First-principles data

TeSe2 in P-3m1
functional: rev-vdW-DF2
cell volume per atom: 27 Å³/atom

SiGe3S4 in C2
functional: SCAN
remark: doubtful: it includes the strain energy of another functional's geometry
ΔEf: -0.3 eV atom⁻¹

Pb2Sn2S3Se in P4mm, neutral S-on-Se antisite, 32-atom cell
functional: HSE
remark: doubtful: the cells may differ in a second way, such as a distortion that only some of them made, so their differences needn't come from the stated change
theoretical largest gap near EF: 0.762 eV

Rb2KCoH6 in Fm-3m, Cs substituting for Rb, 1 in 8
functional: PET-OMAD-S (machine-learned potential)
substitutional energy: 0.0 eV

TiWCu in P4/nmm
functional: GGA-PBEsol
ΔEf: -0.1 eV atom⁻¹

Si2CGe in Fmm2, (110)-oriented surface, 9.7 Å thick film
functional: GGA-PBEsol
theoretical band gap: 0.3 eV

Ni3Cu7 in C2/m, (110)-oriented surface, 10.2 Å thick film
functional: HSE
remark: doubtful: it includes the strain energy of another functional's geometry
surface energy γ: 1.8 J m-2

Hf7C3 in R-3m, Nb on the Hf site (NbHf) (site 2 of 4), 1 out of 28
functional: r2SCAN+D3(BJ)
substitutional energy: 0.5 eV

Cd2ZnS2Se in Cmc21
functional: MACE-MPA-0 (machine-learned potential)
cell volume per atom: 25 Å³/atom

Fe4Pt2Pd3 in C2/m
functional: r²SCAN
D(E) averaged from about 0.2 eV below to about 0.2 eV above EF: 0.645 states/eV per atom
spin polarization ratio near the Fermi energy: -65.20 %
maximum local spin moment: 3.349 μB

FePt2Ni5 in Cmmm, neutral Ni vacancy (site 2 of 3), 32-atom cell
functional: GGA-PBEsol
D(E) averaged from about 0.4 eV below to about 0.4 eV above EF: 1.281 states/eV per atom
spin polarization ratio near the Fermi energy: -38.59 %
net spin magnetization integrated over the cell: 25.87 μB
maximum local spin moment: 2.966 μB

Ag3Al5 in P2/m, neutral Al interstitial, 32-atom cell, Ag-rich
functional: SevenNet-l3i5 (machine-learned potential)
formation energy E_f: 1.7 eV

KBrF6 in R-3m
functional: GGA-PBEsol
theoretical band gap: 3.9 eV

LaY3In2, (110)-oriented slab, ~9 Å thick ({10-10} of the parent hexagonal lattice), outermost In replaced by Pb
functional: r²SCAN
E_vac − EF: 3.4 eV

CdHgTe2 in P3m1, Cu on the Cd site (CuCd) (site 3 of 3), 1 out of 9
functional: r²SCAN
substitutional energy: 1.3 eV

WInO4 in Cmmm
functional: HSEsol
theoretical band gap: 0.0 eV

Mg3La3Ir2Au in P31m, neutral La vacancy, 27-atom cell, from the pure elements
functional: GGA-PBEsol
formation energy E_f: 3.1 eV

Ca2CdO3 in P-3m1, N on the O site (NO) (next to 3 Ca and 3 Cd), 1 out of 12
functional: AM05
net spin magnetization integrated over the cell: 1 μB
maximum local spin moment: 0.535 μB

InGa2AlO6 in C2/c
functional: SevenNet-0 (machine-learned potential)
cell volume per atom: 11 Å³/atom

La4LuScO9 in Cm, Cl on the O site (ClO) (site 1 of 9), 1 out of 18
functional: HSE12s
remark: doubtful: the result may have an error that comes from the set-up or the analysis
maximum local spin moment: 0.090 μB

trogtalite (CoSe2)
functional: r²SCAN
D(E) averaged from about 0.4 eV below to about 0.4 eV above EF: 0.738 states/eV per atom

ZrMoN2 in Pnma
functional: GGA-PBEsol
Debye temperature derived from elastic moduli: 666.3 K

ZrAg5 in C2/m
functional: HSE
remark: doubtful: it includes the strain energy of another functional's geometry
ΔEf: 0.0 eV atom⁻¹

GaAl5 in P-6m2, (11-20)-oriented surface, 4.3 Å thick film
functional: HISS+SOC
remark: doubtful
D(E) averaged from about 0.2 eV below to about 0.2 eV above EF: 0.339 states/eV per atom